DFT results

Ti (space group P63/mmc), Ar trapped at a vacancy, Ar next to 12 Ti / r²SCAN / shortest Ar-Ti distance: 2.68 Å / distance of Ar from the nearest ideal Ti site (a vacated one): 0.45 Å